Simulation summary

double perovskite MgPb2TeO6 (R-3); a calculation of effective masses (r2SCAN on HSE06's structure, without spin-orbit coupling); hole effective mass in the lightest direction: 0.95 m₀; effective hole mass mh* along the direction of largest mass: 1.89 m₀; separation ΔE between the top valence band and the next lower band at the hole band edge: 0.54 eV; minimum energy separation to the next conduction band for states near the CBM: 3.47 eV; minimum VB1–VB2 splitting over states near the VBM: 0.23 eV; absolute CBM offset between spin channels: 0.00 eV
ThSeS (P42/mmc); a calculation of effective masses (r2SCAN on HSE06's structure, without spin-orbit coupling); hole effective mass in the lightest direction: 0.30 m₀; effective hole mass mh* along the direction of largest mass: 1.53 m₀; separation ΔE between the top valence band and the next lower band at the hole band edge: 0.15 eV; minimum energy separation to the next conduction band for states near the CBM: 0.00 eV; minimum VB1–VB2 splitting over states near the VBM: 0.00 eV
CdSbS2Br (C2/m); a calculation of effective masses (r2SCAN on HSE06+D3's structure, without spin-orbit coupling); hole effective mass in the lightest direction: 0.72 m₀; effective hole mass mh* along the direction of largest mass: 4.17 m₀; separation ΔE between the top valence band and the next lower band at the hole band edge: 0.41 eV; minimum energy separation to the next conduction band for states near the CBM: 0.33 eV; minimum VB1–VB2 splitting over states near the VBM: 0.10 eV
Al3Zn2Sb3Se2 (R3m); a calculation of effective masses (r2SCAN on HSE06's structure, without spin-orbit coupling); hole effective mass in the lightest direction: 0.41 m₀; separation ΔE between the top valence band and the next lower band at the hole band edge: 0.00 eV; minimum energy separation to the next conduction band for states near the CBM: 0.60 eV; minimum VB1–VB2 splitting over states near the VBM: 0.00 eV; average effective mass of the heavier carrier (r2SCAN): 0.62 m₀
kyawthuite (bismuth antimonate); a calculation of effective masses (r2SCAN on HSE06's structure, without spin-orbit coupling); hole effective mass in the lightest direction: 0.962 m₀; effective hole mass mh* along the direction of largest mass: 16.537 m₀; separation ΔE between the top valence band and the next lower band at the hole band edge: 0.21 eV
Ga3SbSe2Br2 (Imm2); a calculation of effective masses (r2SCAN on HSE06+D3's structure, without spin-orbit coupling); hole effective mass in the lightest direction: 0.12 m₀; separation ΔE between the top valence band and the next lower band at the hole band edge: 1.01 eV; minimum energy separation to the next conduction band for states near the CBM: 0.75 eV; minimum VB1–VB2 splitting over states near the VBM: 0.66 eV
molybdenum(IV) telluride (P63/mmc); a calculation of effective masses (r2SCAN on HSE06+D3's structure, without spin-orbit coupling); hole effective mass in the lightest direction: 1.01 m₀; effective hole mass mh* along the direction of largest mass: 2.35 m₀; separation ΔE between the top valence band and the next lower band at the hole band edge: 0.18 eV; minimum energy separation to the next conduction band for states near the CBM: 0.66 eV; minimum VB1–VB2 splitting over states near the VBM: 0.00 eV
magnesium zinc phosphide (Mg2ZnP2) (P3m1); a calculation of effective masses (r2SCAN on HSE06's structure, without spin-orbit coupling); hole effective mass in the lightest direction: 0.19 m₀; effective hole mass mh* along the direction of largest mass: 1.53 m₀; separation ΔE between the top valence band and the next lower band at the hole band edge: 0.15 eV; minimum energy separation to the next conduction band for states near the CBM: 0.89 eV; minimum VB1–VB2 splitting over states near the VBM: 0.07 eV; absolute CBM offset between spin channels: 0.00 eV
CuGe2P3 (Cc); a calculation of effective masses (r2SCAN on HSE06's structure, without spin-orbit coupling); hole effective mass in the lightest direction: 0.10 m₀; effective hole mass mh* along the direction of largest mass: 1.21 m₀; separation ΔE between the top valence band and the next lower band at the hole band edge: 0.26 eV; minimum energy separation to the next conduction band for states near the CBM: 0.50 eV; minimum VB1–VB2 splitting over states near the VBM: 0.17 eV; absolute CBM offset between spin channels: 0.00 eV [experiment: CuGe2P3 (F-43m): hole mass 0.56 m_e (optical effective mass, p-type, Hall and infrared reflectivity)]
cristobalite-type boron arsenate; a calculation of effective masses (r2SCAN on HSE06's structure, without spin-orbit coupling); hole effective mass in the lightest direction: 2.59 m₀; effective hole mass mh* along the direction of largest mass: 3.56 m₀; separation ΔE between the top valence band and the next lower band at the hole band edge: 0.30 eV; smallest r2SCAN-calculated vertical energy difference between the electron band and the next band near the CB edge: 3.00 eV; minimum VB1–VB2 splitting over states near the VBM: 0.00 eV
stannite Cu2CdGeSe4 (I-42m); a calculation of effective masses (r2SCAN on HSE06's structure, without spin-orbit coupling); hole effective mass in the lightest direction: 0.69 m₀; effective hole mass mh* along the direction of largest mass: 0.77 m₀; separation ΔE between the top valence band and the next lower band at the hole band edge: 0.00 eV; minimum energy separation to the next conduction band for states near the CBM: 1.78 eV; minimum VB1–VB2 splitting over states near the VBM: 0.00 eV; absolute CBM offset between spin channels: 0.00 eV
PdSiS3 (Pmma); a calculation of effective masses (r2SCAN on HSE06+D3's structure, without spin-orbit coupling); hole effective mass in the lightest direction: 0.52 m₀; effective hole mass mh* along the direction of largest mass: 15.82 m₀; separation ΔE between the top valence band and the next lower band at the hole band edge: 0.69 eV; minimum energy separation to the next conduction band for states near the CBM: 0.73 eV; minimum VB1–VB2 splitting over states near the VBM: 0.26 eV; absolute CBM offset between spin channels: 0.00 eV